Sc4HfSiN4 (#166); r2SCAN; magnetic moment 0.00 μB/atom
CaAs2O6 (#162), (10-11) slab; HSE06, as a correction to r²SCAN; HSE06 electron affinity 3.27 eV; ionisation energy (IE) of the most stable crystal face calculated with HSE06 9.13 eV
Na2Mn2C12O12·2H2O (#14); r2SCAN; incompressibility 42 GPa
indium gallium phosphide (InGa2P3) (#9); r2SCAN; incompressibility 80 GPa